monoclinic HfO2, pair made of carbon incorporated on the oxygen sublattice and niobium incorporated on the hafnium sublattice, charge state +2, 3-fold coordinated O site, C1 symmetry / r²SCAN / C-O bond distance at the defect site: 1.415 Å / total spin moment m_spin: 1 Bohr magnetons
Ru(0001) with one hcp-bound O atom per four top-layer Ru atoms (2×2 periodicity), C atom (in C9H9O3Ru; bonded to O and Ru) of the adsorbed product of the step Ru(dmbd)(CO)3 → C9H9O3Ru* + H* (Ru(dmbd)(CO)3 dissociates at a C-H bond of one of the diene's methyls; dmbd = 2,3-dimethylbutadiene), coverage 0.99 × 10¹⁴ cm⁻² / r2SCAN+rVV10 (remark: the product may have lower forms) / length of the C–O bond: 1.14 Å / length of the C–Ru bond: 1.89 Å / vertical distance above the highest heavy atom of the adsorbate-free surface: 2.6 Å